Simulation summary

revPBE0 predicts that orthorhombic AlNbO4 (Pnc2, #30) (+2.4% [100] uniaxial strain) has a theoretical energy gap of 5.43 eV.